1. Al3Ga3As2P4 (space group Cm, No. 8): r2SCAN+D3(BJ) (remark: doubtful: it includes the strain energy of another functional's geometry) energy of mixing ΔE_mix (reference states: AlGaAs2 and AlGaP2, both in space group Cm) -0.090 meV per atom
2. silver bismuth sulphide (space group R-3m, No. 166), neutral missing silver atom (v_Ag), vs. pure elements, 28 atoms/cell: LDA ΔE_f 0.2 eV